Relaxed structures from a DFT study of the reaction O-H* + BEt3 → O-BEt2* + C2H6 (first ligand exchange) on hydroxylated α-Al2O3(0001), with 15.3 bridging OH per nm²

They can include metastable forms, forms that only their symmetry keeps from distorting, and reference structures, such as a clean host or a free molecule. Many lattices were held, and may come from another functional. Learned potentials proposed many of the starting structures, and made any amorphous part.

A free molecule (1 B, 6 C and 15 H atoms), relaxed in r2SCAN+rVV10:
22
pbc="F F F"
B 0.335 0.017 0.218
C -1.509 -1.296 1.294
C -0.315 -0.364 1.597
H -2.009 -1.613 2.212
H -2.256 -0.801 0.666
H -1.186 -2.198 0.767
H -0.683 0.506 2.151
H 0.386 -0.898 2.25
C -1.244 2.146 -0.031
C -0.232 1.189 -0.659
H -1.599 2.894 -0.745
H -0.806 2.683 0.815
H -2.12 1.613 0.348
H 0.612 1.752 -1.084
H -0.669 0.706 -1.551
C 1.93 -0.772 -1.774
C 1.527 -0.861 -0.304
H 2.184 0.252 -2.061
H 2.796 -1.399 -2.002
H 1.114 -1.094 -2.428
H 2.377 -0.555 0.333
H 1.366 -1.908 -0.01

A slab (49 Al, 1 B, 6 C, 36 H and 84 O atoms), relaxed in r2SCAN+rVV10 with the first 35 atoms held:
176
Lattice="12.5758 0 0 -6.2879 10.891 0 0 0 25" pbc="T T F"
Al 0.001 0 6
Al 8.085 1.556 6
Al 3.594 3.112 6
Al -0.897 4.668 6
Al 7.187 6.224 6
Al 2.696 7.78 6
Al -1.796 9.335 6
O 11.002 0.59 6.137
O 1.299 1.069 6.137
O 3.871 1.453 6.137
O 6.511 2.146 6.137
O 9.383 2.625 6.137
O -0.621 3.009 6.137
O 2.019 3.702 6.137
O 4.892 4.181 6.137
O 7.464 4.565 6.137
O -2.472 5.258 6.137
O 0.401 5.737 6.137
O 2.972 6.121 6.137
O 5.612 6.814 6.137
O -4.091 7.293 6.137
O -1.519 7.677 6.137
O 1.121 8.369 6.137
O 3.994 8.848 6.137
O 6.565 9.233 6.137
O -3.37 9.925 6.137
O -0.498 10.404 6.137
O 2.074 10.789 6.137
Al 5.391 1.038 7.002
Al 0.899 2.594 7.002
Al 8.984 4.149 7.002
Al 4.492 5.705 7.002
Al 0.001 7.261 7.002
Al -4.491 8.817 7.002
Al 3.594 10.373 7.002
Al 2.695 0.517 7.278
Al 10.78 2.073 7.279
Al 6.292 3.63 7.277
Al 1.796 5.192 7.28
Al -2.695 6.743 7.274
Al 5.389 8.299 7.283
Al 0.901 9.853 7.279
O 4.276 0.07 8.275
O 6.789 0.56 8.274
O 9.602 0.929 8.276
O -0.211 1.624 8.279
O 2.297 2.122 8.284
O 5.109 2.491 8.28
O 7.872 3.175 8.277
O 10.382 3.668 8.269
O 0.622 4.045 8.284
O 3.377 4.734 8.286
O 5.886 5.22 8.275
O 8.699 5.598 8.27
O -1.116 6.29 8.266
O 1.402 6.784 8.28
O 4.201 7.148 8.29
O 6.97 7.845 8.275
O -3.096 8.342 8.269
O -0.281 8.712 8.275
O 2.477 9.399 8.282
O 4.992 9.892 8.276
O -4.774 10.271 8.277
Al 3.599 3.114 9.136
Al -0.903 4.669 9.135
Al 7.189 6.219 9.143
Al -1.799 9.336 9.146
Al 0.001 0.001 9.152
Al 8.094 1.549 9.152
Al 2.692 7.785 9.185
Al 5.401 1.03 9.602
Al 0.903 2.601 9.617
Al 8.982 4.141 9.602
Al 4.486 5.709 9.606
Al -0.01 7.276 9.597
Al -4.493 8.816 9.604
Al 3.593 10.36 9.614
O 3.87 1.672 10.449
O -2.29 5.138 10.445
O 0.194 5.647 10.44
O 5.809 6.692 10.445
O -1.537 7.9 10.433
O -0.683 10.294 10.449
O 8.361 0.115 10.456
O 11.192 0.473 10.464
O 1.119 0.971 10.471
O 6.702 2.031 10.46
O 9.201 2.512 10.46
O -0.623 3.231 10.451
O 2.222 3.61 10.506
O 4.703 4.081 10.489
O 7.47 4.785 10.451
O 2.953 6.316 10.499
O 8.303 7.184 10.452
O 1.309 8.228 10.482
O 3.801 8.729 10.462
O 6.567 9.459 10.455
O -3.188 9.814 10.459
Al 2.694 0.507 11.384
Al 10.783 2.064 11.389
Al 6.321 3.627 11.381
Al 1.723 5.238 11.373
Al -2.686 6.739 11.372
Al 5.389 8.29 11.363
Al 0.909 9.841 11.385
Al 12.551 0.011 11.726
Al 8.07 1.56 11.724
Al 3.615 3.076 11.677
Al -0.931 4.667 11.692
Al 7.181 6.248 11.707
Al -1.813 9.35 11.711
Al 2.638 7.739 11.816
O 0.645 4.228 12.519
O 4.268 7.257 12.492
O -0.267 8.88 12.497
O 6.934 0.437 12.594
H 4.849 0.571 12.635
O 9.614 1.09 12.558
O -0.422 1.536 12.624
O 2.486 2.034 12.637
O 5.143 2.648 12.55
O 7.679 3.09 12.619
O -2.042 3.55 12.595
H 8.442 3.695 12.645
O 6.073 5.102 12.599
H 4.002 5.444 12.616
O 8.719 5.768 12.553
O -1.311 6.197 12.58
H -0.546 6.8 12.6
O 6.772 7.766 12.605
O -2.933 8.218 12.597
H 7.528 8.378 12.635
O 2.278 9.314 12.62
O 5.134 9.759 12.595
H 3.046 9.912 12.64
O -4.762 10.451 12.565
O -2.219 10.879 12.609
H 0.327 2.155 12.661
O 3.347 4.684 12.681
O 1.668 6.571 12.815
H 7.269 0.124 13.439
H 2.905 1.684 13.43
H 0.706 4.649 13.386
H 6.485 4.817 13.419
H 4.427 7.442 13.421
H -2.551 7.953 13.439
H -0.055 8.863 13.435
H 5.488 9.466 13.44
H 9.788 1.312 13.473
H 5.343 2.839 13.466
H -1.674 3.31 13.45
H 2.882 4.767 13.54
H 8.885 6.029 13.46
H -4.595 10.667 13.483
B 1.686 6.524 14.437
H 4.823 5.859 14.512
H -0.453 7.325 14.505
H 3.373 8.064 14.662
H -0.017 3.388 14.841
H 0.817 8.537 14.805
H 2.163 4.183 14.934
H -0.745 4.999 14.955
C 0.497 7.502 15.025
C 3.083 7.111 15.131
C 1.46 5.006 15.172
C 0.055 4.359 15.345
C 4.314 6.227 15.408
H 4.032 5.348 15.996
H 5.074 6.76 15.993
H 2.753 7.438 16.124
H 1.793 5.284 16.177
H -0.164 4.173 16.399
C 0.192 7.451 16.526
H -0.222 6.485 16.827
H -0.537 8.215 16.818
H 1.084 7.62 17.137

A slab (49 Al, 1 B, 6 C, 36 H and 84 O atoms), relaxed in r2SCAN+rVV10 with the first 35 atoms held:
176
Lattice="12.5758 0 0 -6.2879 10.891 0 0 0 25" pbc="T T F"
Al 0.001 0 6
Al 8.085 1.556 6
Al 3.594 3.112 6
Al -0.897 4.668 6
Al 7.187 6.224 6
Al 2.696 7.78 6
Al -1.796 9.335 6
O 11.002 0.59 6.137
O 1.299 1.069 6.137
O 3.871 1.453 6.137
O 6.511 2.146 6.137
O 9.383 2.625 6.137
O -0.621 3.009 6.137
O 2.019 3.702 6.137
O 4.892 4.181 6.137
O 7.464 4.565 6.137
O -2.472 5.258 6.137
O 0.401 5.737 6.137
O 2.972 6.121 6.137
O 5.612 6.814 6.137
O -4.091 7.293 6.137
O -1.519 7.677 6.137
O 1.121 8.369 6.137
O 3.994 8.848 6.137
O 6.565 9.233 6.137
O -3.37 9.925 6.137
O -0.498 10.404 6.137
O 2.074 10.789 6.137
Al 5.391 1.038 7.002
Al 0.899 2.594 7.002
Al 8.984 4.149 7.002
Al 4.492 5.705 7.002
Al 0.001 7.261 7.002
Al -4.491 8.817 7.002
Al 3.594 10.373 7.002
Al 2.696 0.519 7.277
Al 10.78 2.075 7.277
Al 6.289 3.631 7.278
Al 1.798 5.188 7.28
Al -2.695 6.742 7.278
Al 5.39 8.298 7.28
Al 0.899 9.855 7.278
O 4.278 0.066 8.277
O 6.788 0.56 8.275
O 9.599 0.932 8.275
O -0.215 1.624 8.277
O 2.297 2.115 8.273
O 5.108 2.488 8.275
O 7.869 3.178 8.278
O 10.381 3.67 8.272
O 0.616 4.046 8.277
O 3.376 4.738 8.283
O 5.888 5.225 8.271
O 8.7 5.599 8.275
O -1.111 6.29 8.281
O 1.399 6.784 8.283
O 4.202 7.152 8.286
O 6.971 7.846 8.274
O -3.091 8.338 8.274
O -0.279 8.711 8.279
O 2.475 9.401 8.282
O 4.991 9.894 8.274
O -4.773 10.267 8.274
Al 0.002 0 9.146
Al 8.088 1.555 9.149
Al 3.596 3.11 9.146
Al -0.898 4.664 9.146
Al 7.184 6.221 9.145
Al -1.793 9.334 9.146
Al 2.692 7.783 9.164
Al 5.392 1.038 9.605
Al 0.9 2.594 9.604
Al 8.979 4.151 9.604
Al 4.482 5.707 9.613
Al 0.001 7.26 9.61
Al -4.491 8.819 9.602
Al 3.591 10.373 9.606
O 5.806 6.7 10.446
O 8.36 0.126 10.455
O 11.188 0.478 10.46
O 1.113 0.962 10.456
O 3.873 1.674 10.454
O 6.697 2.035 10.464
O 9.198 2.522 10.459
O -0.62 3.237 10.454
O 2.208 3.586 10.456
O 4.708 4.075 10.46
O 7.462 4.788 10.457
O -2.285 5.145 10.452
O 0.225 5.639 10.479
O 2.947 6.341 10.495
O 8.298 7.187 10.452
O -1.519 7.905 10.457
O 1.302 8.245 10.491
O 3.804 8.74 10.454
O 6.567 9.46 10.451
O -3.182 9.814 10.458
O -0.68 10.299 10.462
Al 2.697 0.516 11.38
Al 10.782 2.077 11.377
Al 6.291 3.63 11.384
Al 1.801 5.166 11.404
Al -2.702 6.742 11.368
Al 5.402 8.303 11.365
Al 0.906 9.855 11.381
Al 12.557 0.021 11.716
Al 8.064 1.579 11.717
Al 3.579 3.122 11.706
Al -0.918 4.693 11.708
Al 7.162 6.244 11.712
Al 2.69 7.792 11.749
Al -1.817 9.356 11.71
O 0.63 4.223 12.55
O 4.268 7.314 12.496
O 6.945 0.442 12.609
H 4.817 0.61 12.644
O 9.609 1.108 12.559
O -0.418 1.551 12.609
O 2.442 1.997 12.579
H 0.338 2.165 12.614
O 5.115 2.653 12.562
O 7.665 3.101 12.621
O -2.033 3.561 12.605
H 8.418 3.718 12.641
O 3.169 4.636 12.614
O 6.044 5.11 12.61
H 3.909 5.267 12.634
O 8.705 5.766 12.553
O -1.337 6.223 12.587
H -0.613 6.871 12.613
O 6.773 7.77 12.611
O -2.948 8.227 12.594
H 7.532 8.379 12.637
O -0.279 8.882 12.586
O 2.285 9.344 12.596
O 5.141 9.783 12.593
H 3.04 9.959 12.615
O -4.765 10.437 12.558
O -2.217 10.875 12.621
O 1.635 6.702 12.806
H 7.362 0.159 13.429
H 2.804 1.736 13.43
H -1.626 3.265 13.425
H 6.457 4.817 13.427
H 4.492 7.408 13.42
H -2.568 7.945 13.43
H 5.509 9.48 13.427
H 9.777 1.362 13.467
H 5.264 2.92 13.47
H 0.82 4.47 13.457
H 8.878 6.022 13.46
H -0.172 9.25 13.465
H -4.586 10.67 13.47
B 1.626 6.746 14.171
H -0.25 5.458 14.531
H 3.221 8.301 14.517
H 0.832 1.572 14.786
H 4.312 5.952 14.782
C 0.404 6.174 15.035
H 2.688 3.27 15.078
H -0.239 7.076 15.07
C 2.743 7.477 15.051
H 3.303 1.657 15.475
C 3.801 6.49 15.587
C 1.158 1.885 15.782
C 2.582 2.429 15.772
H 2.258 7.946 15.917
H 0.448 2.645 16.122
H 3.35 5.727 16.226
H 4.564 7.004 16.182
H 1.063 1.028 16.456
H 1.243 4.804 16.514
C 0.653 5.723 16.477
H 2.886 2.776 16.764
H -0.288 5.524 16.999
H 1.192 6.474 17.058

A slab (49 Al, 1 B, 6 C, 36 H and 84 O atoms), relaxed in r2SCAN+rVV10 with the first 35 atoms held:
176
Lattice="12.5758 0 0 -6.2879 10.891 0 0 0 25" pbc="T T F"
Al 0.001 0 6
Al 8.085 1.556 6
Al 3.594 3.112 6
Al -0.897 4.668 6
Al 7.187 6.224 6
Al 2.696 7.78 6
Al -1.796 9.335 6
O 11.002 0.59 6.137
O 1.299 1.069 6.137
O 3.871 1.453 6.137
O 6.511 2.146 6.137
O 9.383 2.625 6.137
O -0.621 3.009 6.137
O 2.019 3.702 6.137
O 4.892 4.181 6.137
O 7.464 4.565 6.137
O -2.472 5.258 6.137
O 0.401 5.737 6.137
O 2.972 6.121 6.137
O 5.612 6.814 6.137
O -4.091 7.293 6.137
O -1.519 7.677 6.137
O 1.121 8.369 6.137
O 3.994 8.848 6.137
O 6.565 9.233 6.137
O -3.37 9.925 6.137
O -0.498 10.404 6.137
O 2.074 10.789 6.137
Al 5.391 1.038 7.002
Al 0.899 2.594 7.002
Al 8.984 4.149 7.002
Al 4.492 5.705 7.002
Al 0.001 7.261 7.002
Al -4.491 8.817 7.002
Al 3.594 10.373 7.002
Al 2.696 0.519 7.278
Al 10.78 2.075 7.279
Al 6.289 3.631 7.278
Al 1.798 5.187 7.278
Al -2.694 6.743 7.278
Al 5.39 8.298 7.279
Al 0.899 9.855 7.278
O 4.276 0.067 8.278
O 6.788 0.559 8.276
O 9.598 0.932 8.278
O -0.215 1.622 8.278
O 2.296 2.114 8.276
O 5.107 2.488 8.277
O 7.869 3.178 8.279
O 10.38 3.671 8.276
O 0.616 4.044 8.276
O 3.378 4.734 8.278
O 5.89 5.226 8.276
O 8.7 5.599 8.277
O -1.114 6.29 8.277
O 1.398 6.783 8.276
O 4.209 7.155 8.276
O 6.971 7.846 8.278
O -3.093 8.339 8.276
O -0.282 8.711 8.277
O 2.479 9.402 8.279
O 4.991 9.894 8.276
O -4.774 10.267 8.277
Al 3.595 3.11 9.148
Al -0.897 4.666 9.147
Al 7.188 6.222 9.149
Al 2.697 7.778 9.15
Al -1.795 9.335 9.148
Al -6.287 10.889 9.149
Al 8.086 1.555 9.15
Al 5.389 1.038 9.606
Al 0.896 2.593 9.606
Al 8.981 4.15 9.607
Al 4.491 5.705 9.605
Al -0.002 7.263 9.605
Al -4.493 8.818 9.606
Al 3.59 10.374 9.608
O 8.36 0.122 10.461
O 11.187 0.478 10.464
O 1.112 0.964 10.463
O 3.869 1.677 10.459
O 6.696 2.034 10.463
O 9.197 2.52 10.464
O -0.624 3.233 10.456
O 2.206 3.588 10.46
O 4.706 4.075 10.462
O 7.463 4.789 10.461
O -2.287 5.145 10.464
O 0.213 5.633 10.458
O 2.97 6.344 10.455
O 5.8 6.701 10.46
O 8.299 7.187 10.462
O -1.522 7.9 10.458
O 1.305 8.254 10.468
O 3.806 8.742 10.46
O 6.564 9.457 10.459
O -3.186 9.813 10.463
O -0.685 10.299 10.459
Al 2.696 0.516 11.383
Al 10.781 2.073 11.385
Al 6.29 3.629 11.383
Al 1.797 5.184 11.373
Al -2.693 6.741 11.382
Al 5.392 8.297 11.379
Al 0.899 9.852 11.384
Al 12.554 0.02 11.718
Al 8.063 1.576 11.718
Al 3.572 3.129 11.715
Al -0.918 4.685 11.712
Al 7.165 6.244 11.716
Al 2.675 7.799 11.718
Al -1.818 9.354 11.714
O 0.627 4.211 12.548
O 4.223 7.32 12.545
O 6.933 0.445 12.599
H 4.825 0.599 12.641
O 9.604 1.101 12.565
O -0.423 1.541 12.624
O 2.449 1.999 12.606
H 0.331 2.159 12.644
O 5.114 2.656 12.561
O 7.66 3.097 12.625
O -2.039 3.555 12.608
H 8.415 3.713 12.648
O 3.177 4.655 12.618
O 6.04 5.112 12.605
H 3.939 5.263 12.616
O 8.707 5.768 12.564
O -1.315 6.211 12.619
O 1.565 6.659 12.617
H -0.562 6.829 12.627
O 6.763 7.764 12.623
O -2.94 8.221 12.605
H 7.516 8.381 12.646
O -0.277 8.88 12.559
O 2.273 9.322 12.623
O 5.14 9.777 12.601
H 3.028 9.938 12.643
O -4.767 10.434 12.562
O -2.219 10.875 12.623
H 7.302 0.172 13.444
H 2.847 1.713 13.433
H -1.636 3.273 13.435
H 6.435 4.826 13.433
H 2.02 6.321 13.395
H -2.544 7.943 13.435
H 5.526 9.486 13.432
H 9.77 1.365 13.471
H 5.288 2.904 13.469
H 0.78 4.463 13.459
H 8.867 6.039 13.469
H 4.423 7.508 13.462
H -0.129 9.164 13.462
H -4.602 10.697 13.468
H -0.772 5.032 14.908
H -0.459 7.407 14.886
H 2.801 8.085 14.899
H 3.978 5.786 14.963
H 1.846 4.783 15.099
H 1.046 9.519 15.053
H -0.623 9.788 15.608
H -0.219 3.549 15.71
H 4.948 7.052 15.721
C -0.23 4.643 15.777
C 4.004 6.499 15.794
B 1.351 6.79 15.826
C 2.788 7.426 15.785
C 0.085 7.716 15.795
C 0.3 9.23 15.804
C 1.183 5.226 15.863
H -0.601 7.42 16.604
H 2.852 8.148 16.615
H -0.82 4.908 16.659
H 4.05 5.911 16.716
H 1.672 4.89 16.794
H 0.686 9.574 16.768

A slab (49 Al, 1 B, 6 C, 36 H and 84 O atoms), relaxed in r2SCAN+rVV10 with the first 35 atoms held:
176
Lattice="12.5758 0 0 -6.2879 10.891 0 0 0 25" pbc="T T F"
Al 0.001 0 6
Al 8.085 1.556 6
Al 3.594 3.112 6
Al -0.897 4.668 6
Al 7.187 6.224 6
Al 2.696 7.78 6
Al -1.796 9.335 6
O 11.002 0.59 6.137
O 1.299 1.069 6.137
O 3.871 1.453 6.137
O 6.511 2.146 6.137
O 9.383 2.625 6.137
O -0.621 3.009 6.137
O 2.019 3.702 6.137
O 4.892 4.181 6.137
O 7.464 4.565 6.137
O -2.472 5.258 6.137
O 0.401 5.737 6.137
O 2.972 6.121 6.137
O 5.612 6.814 6.137
O -4.091 7.293 6.137
O -1.519 7.677 6.137
O 1.121 8.369 6.137
O 3.994 8.848 6.137
O 6.565 9.233 6.137
O -3.37 9.925 6.137
O -0.498 10.404 6.137
O 2.074 10.789 6.137
Al 5.391 1.038 7.002
Al 0.899 2.594 7.002
Al 8.984 4.149 7.002
Al 4.492 5.705 7.002
Al 0.001 7.261 7.002
Al -4.491 8.817 7.002
Al 3.594 10.373 7.002
Al 2.696 0.519 7.279
Al 10.78 2.075 7.279
Al 6.289 3.631 7.278
Al 1.798 5.187 7.278
Al -2.694 6.743 7.278
Al 5.39 8.298 7.279
Al 0.899 9.854 7.278
O 4.276 0.066 8.279
O 6.788 0.559 8.276
O 9.599 0.932 8.277
O -0.215 1.622 8.278
O 2.296 2.115 8.277
O 5.107 2.488 8.277
O 7.87 3.178 8.278
O 10.381 3.671 8.276
O 0.617 4.043 8.277
O 3.377 4.733 8.279
O 5.889 5.226 8.276
O 8.7 5.6 8.277
O -1.114 6.29 8.277
O 1.398 6.783 8.275
O 4.209 7.155 8.277
O 6.97 7.846 8.279
O -3.094 8.338 8.276
O -0.283 8.711 8.277
O 2.479 9.402 8.278
O 4.991 9.894 8.276
O -4.774 10.267 8.277
Al 8.086 1.555 9.149
Al 3.595 3.11 9.149
Al -0.896 4.667 9.148
Al 7.188 6.222 9.149
Al 2.696 7.779 9.147
Al -1.796 9.334 9.15
Al -6.287 10.89 9.149
Al 5.388 1.038 9.606
Al 0.896 2.594 9.607
Al 8.981 4.15 9.606
Al 4.489 5.706 9.606
Al -0.003 7.262 9.605
Al -4.494 8.817 9.607
Al 3.591 10.374 9.607
O 8.36 0.121 10.46
O 11.187 0.477 10.464
O 1.111 0.964 10.462
O 3.868 1.678 10.457
O 6.697 2.033 10.461
O 9.196 2.52 10.462
O -0.624 3.233 10.457
O 2.204 3.589 10.468
O 4.704 4.077 10.462
O 7.463 4.789 10.458
O -2.288 5.145 10.462
O 0.212 5.632 10.458
O 2.969 6.343 10.457
O 5.797 6.7 10.464
O 8.298 7.187 10.461
O -1.522 7.901 10.458
O 1.306 8.257 10.462
O 3.806 8.743 10.459
O 6.563 9.457 10.459
O -3.186 9.813 10.463
O -0.685 10.299 10.463
Al 2.696 0.518 11.378
Al 10.781 2.073 11.383
Al 6.291 3.629 11.378
Al 1.795 5.185 11.38
Al -2.693 6.741 11.382
Al 5.39 8.297 11.381
Al 0.9 9.852 11.383
Al 12.554 0.019 11.719
Al 8.063 1.575 11.717
Al 3.575 3.133 11.718
Al -0.921 4.686 11.712
Al 7.166 6.245 11.716
Al 2.672 7.799 11.712
Al -1.818 9.355 11.718
O 6.937 0.442 12.603
H 4.826 0.6 12.639
O 9.604 1.098 12.562
O -0.424 1.541 12.624
O 2.451 1.999 12.606
H 0.329 2.159 12.648
O 5.119 2.654 12.55
O 7.663 3.097 12.624
O -2.043 3.554 12.605
H 8.422 3.708 12.642
O 0.62 4.214 12.56
O 3.178 4.657 12.631
O 6.05 5.108 12.611
H 3.932 5.274 12.638
O 8.708 5.767 12.562
O -1.32 6.208 12.621
O 1.551 6.662 12.602
H -0.567 6.825 12.639
O 4.212 7.326 12.556
O 6.763 7.765 12.62
O -2.94 8.221 12.606
H 7.517 8.381 12.643
O -0.275 8.875 12.558
O 2.27 9.318 12.623
O 5.143 9.776 12.606
H 3.025 9.933 12.646
O -4.766 10.437 12.561
O -2.22 10.879 12.622
H 7.328 0.157 13.434
H 2.86 1.685 13.418
H -1.639 3.269 13.429
H 6.487 4.792 13.408
H 1.973 6.357 13.412
H -2.54 7.932 13.43
H 5.541 9.481 13.431
H 9.774 1.357 13.468
H 5.296 2.877 13.465
H 0.744 4.513 13.463
H 8.877 6.026 13.468
H 4.364 7.599 13.462
H -0.095 9.112 13.468
H -4.6 10.69 13.469
H 1.953 3.449 14.847
H 5.404 6.613 14.856
H 4.044 1.939 15.076
H 5.319 4.187 15.085
H 0.663 5.683 15.11
H 2.815 6.762 15.147
C 1.957 4.033 15.783
H -0.217 4.312 15.779
B 3.364 4.728 15.823
C 4.888 6.915 15.773
H 4.851 8.011 15.791
C 4.672 3.859 15.915
C 0.7 4.901 15.878
C 3.494 6.295 15.876
H 5.548 1.857 15.982
C 4.565 2.337 15.952
H 1.928 3.256 16.562
H 5.525 6.607 16.608
H 4.007 1.999 16.83
H 5.231 4.21 16.798
H 0.648 5.42 16.84
H 3.032 6.584 16.838

A slab (49 Al, 1 B, 6 C, 36 H and 84 O atoms), relaxed in r2SCAN+rVV10 with the first 35 atoms held:
176
Lattice="12.5758 0 0 -6.2879 10.891 0 0 0 25" pbc="T T F"
Al 0.001 0 6
Al 8.085 1.556 6
Al 3.594 3.112 6
Al -0.897 4.668 6
Al 7.187 6.224 6
Al 2.696 7.78 6
Al -1.796 9.335 6
O 11.002 0.59 6.137
O 1.299 1.069 6.137
O 3.871 1.453 6.137
O 6.511 2.146 6.137
O 9.383 2.625 6.137
O -0.621 3.009 6.137
O 2.019 3.702 6.137
O 4.892 4.181 6.137
O 7.464 4.565 6.137
O -2.472 5.258 6.137
O 0.401 5.737 6.137
O 2.972 6.121 6.137
O 5.612 6.814 6.137
O -4.091 7.293 6.137
O -1.519 7.677 6.137
O 1.121 8.369 6.137
O 3.994 8.848 6.137
O 6.565 9.233 6.137
O -3.37 9.925 6.137
O -0.498 10.404 6.137
O 2.074 10.789 6.137
Al 5.391 1.038 7.002
Al 0.899 2.594 7.002
Al 8.984 4.149 7.002
Al 4.492 5.705 7.002
Al 0.001 7.261 7.002
Al -4.491 8.817 7.002
Al 3.594 10.373 7.002
Al 2.696 0.519 7.278
Al 10.78 2.075 7.279
Al 6.289 3.631 7.278
Al 1.798 5.187 7.278
Al -2.694 6.743 7.278
Al 5.39 8.298 7.278
Al 0.899 9.855 7.278
O 4.276 0.067 8.278
O 6.788 0.559 8.277
O 9.599 0.932 8.277
O -0.215 1.622 8.279
O 2.296 2.115 8.276
O 5.107 2.488 8.277
O 7.869 3.178 8.279
O 10.38 3.671 8.276
O 0.616 4.044 8.277
O 3.378 4.733 8.278
O 5.889 5.226 8.276
O 8.7 5.599 8.277
O -1.114 6.29 8.277
O 1.398 6.783 8.275
O 4.209 7.155 8.276
O 6.971 7.846 8.278
O -3.094 8.339 8.275
O -0.282 8.711 8.277
O 2.479 9.402 8.278
O 4.991 9.894 8.276
O -4.774 10.267 8.277
Al 0.001 -0.001 9.15
Al 3.595 3.11 9.148
Al -0.897 4.666 9.147
Al 7.187 6.222 9.149
Al 2.696 7.778 9.148
Al -1.796 9.334 9.149
Al 8.086 1.555 9.151
Al 5.389 1.038 9.607
Al 0.896 2.593 9.607
Al 8.98 4.15 9.607
Al 4.49 5.706 9.605
Al -0.002 7.263 9.605
Al -4.493 8.818 9.606
Al 3.591 10.374 9.607
O 8.36 0.122 10.46
O 11.187 0.478 10.464
O 1.112 0.964 10.462
O 3.869 1.677 10.459
O 6.696 2.034 10.464
O 9.196 2.521 10.464
O -0.623 3.234 10.458
O 2.205 3.589 10.462
O 4.705 4.076 10.463
O 7.462 4.789 10.461
O -2.287 5.145 10.463
O 0.214 5.633 10.459
O 2.969 6.343 10.455
O 5.801 6.701 10.459
O 8.298 7.188 10.462
O -1.523 7.901 10.456
O 1.307 8.255 10.465
O 3.806 8.742 10.458
O 6.564 9.457 10.459
O -3.185 9.813 10.463
O -0.685 10.298 10.461
Al 2.697 0.516 11.382
Al 10.781 2.074 11.385
Al 6.29 3.629 11.384
Al 1.797 5.185 11.375
Al -2.694 6.742 11.38
Al 5.392 8.298 11.378
Al 0.899 9.853 11.383
Al 12.554 0.02 11.719
Al 8.063 1.576 11.719
Al 3.572 3.129 11.715
Al -0.918 4.687 11.712
Al 7.165 6.244 11.716
Al 2.676 7.799 11.715
Al -1.817 9.355 11.716
O 4.224 7.32 12.54
O 6.937 0.441 12.603
H 4.825 0.597 12.644
O 9.604 1.103 12.565
O -0.423 1.542 12.624
O 2.448 1.997 12.604
H 0.331 2.158 12.645
O 5.113 2.657 12.563
O 7.66 3.098 12.625
O -2.039 3.558 12.608
H 8.415 3.713 12.646
O 0.626 4.215 12.554
O 3.176 4.655 12.621
O 6.04 5.112 12.606
H 3.939 5.263 12.619
O 8.707 5.768 12.563
O -1.318 6.214 12.615
O 1.566 6.662 12.621
H -0.567 6.835 12.632
O 6.762 7.765 12.623
O -2.941 8.222 12.603
H 7.514 8.383 12.646
O -0.273 8.873 12.551
O 2.275 9.324 12.618
O 5.138 9.778 12.599
H 3.031 9.939 12.636
O -4.768 10.434 12.562
O -2.219 10.875 12.623
H 7.323 0.151 13.434
H 2.849 1.709 13.429
H -1.636 3.276 13.435
H 6.44 4.825 13.432
H 2.019 6.321 13.398
H -2.546 7.941 13.434
H 5.514 9.486 13.434
H 9.771 1.365 13.471
H 5.282 2.914 13.47
H 0.778 4.475 13.464
H 8.87 6.034 13.468
H 4.43 7.496 13.458
H -0.108 9.089 13.47
H -4.601 10.694 13.468
H -0.776 5.319 14.797
H 2.795 8.281 14.762
H 3.942 5.98 15.012
H 1.803 5.043 15.181
H -0.74 7.749 15.289
H 0.398 9.103 15.466
C -0.311 5.002 15.736
H 4.938 7.28 15.671
C 2.784 7.703 15.703
H -0.33 3.907 15.776
C 3.982 6.756 15.785
B 1.333 7.108 15.775
C 1.11 5.554 15.87
C 0.125 8.113 15.86
H -0.954 5.365 16.544
H 2.865 8.492 16.468
H 4.017 6.238 16.749
H 1.533 5.273 16.852
C -0.286 8.282 17.336
H -1.128 8.971 17.442
H -0.582 7.328 17.782
H 0.541 8.678 17.933
